Computed values

Mo₄SnGeC₂ (space group P6̄m2); DFT-r2SCAN; shortest Mo–C bond length 2.10 Å; shortest Mo–Ge bond length 2.65 Å; shortest Mo–Sn bond length 2.95 Å
Zr₂Ni₆Zn intermetallic (space group P3̄m1); DFT-r2SCAN; shortest Ni–Zn bond length 2.35 Å; shortest Zr–Ni bond length 2.68 Å
Y2Cu (space group I4/mmm); DFT-r2SCAN; shortest Y–Cu bond length 2.98 Å
C₁₂H₇Cl₂NO₆ (space group Pc); r²SCAN+rVV10; shortest H–O bond length 0.99 Å; shortest H–N bond length 1.05 Å; shortest C–H bond length 1.08 Å; shortest C–O bond length 1.22 Å; shortest C–C bond length 1.35 Å; shortest C–Cl bond length 1.72 Å
PdPt₂Ga₆ intermetallic (space group P3̄m1); DFT-r2SCAN; shortest Pd–Ga bond length 2.56 Å; shortest Pt–Ga bond length 2.56 Å
MoPd2Pt (space group I4/mmm); DFT-r2SCAN; shortest Mo–Pt bond length 2.71 Å; shortest Pd–Pd bond length 2.71 Å
sodium neptunium hafnium nitride (Na₃NpHf₂N₆) (space group C2/m); DFT-r2SCAN; shortest Np–N bond length 2.12 Å; shortest Hf–N bond length 2.21 Å; shortest Na–N bond length 2.55 Å
UB₂C (space group Pmma); DFT-r2SCAN; shortest B–C bond length 1.51 Å; shortest U–C bond length 2.48 Å
cesium strontium zinc sulfide (Cs₂SrZn₂S₄) (space group C2/m); r²SCAN+rVV10; shortest Zn–S bond length 2.27 Å; shortest Sr–S bond length 2.93 Å; shortest Cs–S bond length 3.48 Å
VAu₆In intermetallic (space group P4/mmm); DFT-r2SCAN; shortest Au–Au bond length 2.87 Å; shortest V–Au bond length 2.87 Å; shortest Au–In bond length 2.94 Å
SrAc₂H₄S₂ (space group I4/mmm); DFT-r2SCAN; shortest Sr–H bond length 2.52 Å; shortest Ac–H bond length 2.64 Å; shortest Ac–S bond length 3.05 Å
nickel scandium iodide (NiSc₇I₁₂) (space group R3̄); r²SCAN+rVV10; shortest Ni–Sc bond length 2.46 Å; shortest Sc–I bond length 2.93 Å
barium lanthanum technetium nitride (BaLaTcN₄) (space group P2₁/m); DFT-r2SCAN; shortest Tc–N bond length 1.78 Å; shortest La–N bond length 2.49 Å; shortest Ba–N bond length 2.85 Å
C6H9ClN4O5 (space group P-1); r²SCAN+rVV10; shortest H–O bond length 0.97 Å; shortest H–N bond length 1.01 Å; shortest C–H bond length 1.08 Å; shortest C–N bond length 1.33 Å; shortest C–C bond length 1.39 Å; shortest O–Cl bond length 1.44 Å
La2PdPtAl2 (space group Pmc21); DFT-r2SCAN; shortest Pt–Al bond length 2.58 Å; shortest Pd–Al bond length 2.60 Å; shortest La–Pd bond length 2.89 Å; shortest La–Pt bond length 2.92 Å
cesium osmium tantalum oxide (CsOsTaO₆) (space group Imma); DFT-r2SCAN; shortest Os–O bond length 1.90 Å; shortest Ta–O bond length 1.96 Å; shortest Cs–O bond length 3.22 Å
RbKGe₂Br₆ (space group C2/c); r²SCAN+rVV10; shortest Ge–Br bond length 2.48 Å; shortest K–Br bond length 3.36 Å; shortest Rb–Br bond length 3.41 Å
YPd₂In intermetallic (space group P6₃/mmc); DFT-r2SCAN; shortest Pd–In bond length 2.75 Å; shortest Y–Pd bond length 2.99 Å
sodium zinc chloride (Na₂Zn₃Cl₈) (space group R3̄m); DFT-r2SCAN; shortest Zn–Cl bond length 2.46 Å; shortest Na–Cl bond length 2.78 Å
Cs2Y2US6 (space group C2/m); r²SCAN+rVV10; shortest U–S bond length 2.71 Å; shortest Y–S bond length 2.75 Å; shortest Cs–S bond length 3.50 Å
Ca2NiAsN (space group P4/mmm); DFT-r2SCAN; shortest Ni–N bond length 1.74 Å; shortest Ca–N bond length 2.55 Å; shortest Ca–As bond length 3.09 Å
cesium iron titanium sulfide (Cs₂FeTiS₄) (space group Fddd); r²SCAN+rVV10; shortest Ti–S bond length 2.28 Å; shortest Fe–S bond length 2.30 Å; shortest Cs–S bond length 3.59 Å
Au₄Zn₃Al intermetallic (space group I4/mmm); DFT-r2SCAN; shortest Au–Al bond length 2.72 Å; shortest Au–Zn bond length 2.72 Å
Ti₄Pd₂Zn intermetallic (space group R3̄m); DFT-r2SCAN; shortest Ti–Pd bond length 2.67 Å; shortest Ti–Ti bond length 2.70 Å; shortest Pd–Zn bond length 2.72 Å